First-principles data

Compound  Case  Functional  Remark  Shortest bond from adsorbate Ta to surface Si [Å]  Shortest bond from adsorbate Ta to surface Ta [Å]  Ta-F bond length within the adsorbate [Å]
TaF/TaSi2(10-12) (Si-terminated, Si precoverage 15.7 nm⁻²)  supercell area of 1.53 nm²  rev-vdW-DF2  the layer has a lower arrangement that the search missed; the layer is metastable  2.52  3.33  1.91